{"compound": "In2CS", "space_group": "R3m, #160", "system": "As_C, 14.3% As doping", "method": "DFT-PBEsol", "length of lattice vector a [Å]": 3.860, "lattice parameter c [Å]": 19.87, "mean dopant–neighbour distance over the 4 closest atoms [Å]": 2.617, "per-atom volume change ΔV/V0 [%]": 4.296}
{"compound": "rock salt PbS", "method": "DFT-PBE", "length of lattice vector a [Å]": 6.012, "density [g/cc]": 7.312, "mean NN distance [Å]": 3.006, "average distance d_avg from Pb to the 6 nearest atoms [Å]": 3.006, "experiment": "a = 5.935 Å (rock salt, 300 K), density = 7.6 g/cm³ (rock salt, 300 K)"}
{"compound": "Fe", "space_group": "I4/mmm, #139", "method": "DFT-PBE", "length of lattice vector a [Å]": 2.416, "lattice parameter c [Å]": 3.683}
{"compound": "Hf3ZrN4", "space_group": "I4/mmm", "system": "C substituting for N (next to 5 Hf and 1 Zr), 6.25% C", "method": "DFT-PBE", "length of lattice vector a [Å]": 4.555, "lattice parameter c [Å]": 9.129, "mean dopant–neighbour distance over the 6 closest atoms [Å]": 2.259, "per-atom volume change ΔV/V0 [%]": 0.502}
{"compound": "K4ZnP2", "space_group": "R-3m, #166", "system": "S_P, sublattice concentration 1/8", "method": "DFT-PBEsol", "length of lattice vector a [Å]": 5.589, "lattice parameter c [Å]": 26.02, "mean nearest-neighbor distance dNN of the dopant site [Å]": 2.202, "per-atom volume change ΔV/V0 [%]": 0.653}
{"compound": "WMoO6", "space_group": "P4/nmm", "method": "DFT-r2SCAN", "length of lattice vector a [Å]": 5.294, "lattice parameter c [Å]": 8.041}
{"compound": "AlBP2", "space_group": "R3m, #160", "system": "Hg_B, sublattice concentration 1/7", "method": "DFT-PBEsol", "length of lattice vector a [Å]": 3.552, "lattice parameter c [Å]": 18.09, "mean dopant–neighbour distance over the 4 closest atoms [Å]": 2.500, "per-atom volume change ΔV/V0 [%]": 3.801}
{"compound": "ZrTiNbN3", "space_group": "C2, #5", "method": "DFT-r2SCAN", "length of lattice vector a [Å]": 5.405, "cell parameter along the b axis [Å]": 9.426, "lattice parameter c [Å]": 3.118, "density [g/cc]": 7.010, "mean NN distance [Å]": 2.174, "average distance d_avg from Zr to the 6 nearest atoms [Å]": 2.227}